Computed values

* Si(100)-(2×1), with one OH and one H on each dimer, and every OH on the same side of the row, after replacing 1.7 OH per nm² by F, 1.18 nm² cell: r2SCAN+rVV10 (remark: from a provisional projection) F-Si ICOHP (avg.), added F attached to 1 Si -7.90 eV, mean ICOBI per F–Si bond, added F with 1 Si neighbors 0.64
* rearranged F-containing amorphous SiO₂ after adsorption of 2.8 HF/nm², periodic surface cell, 1.45 nm² in area: r2SCAN+rVV10 (remark: a rebuilt layer, which a real surface needn't reach; from a provisional projection; one patch of a glass that a learned potential made) F-Si ICOHP (avg.), added F attached to 1 Si -9.15 eV, mean ICOBI per F–Si bond, added F with 1 Si neighbors 0.68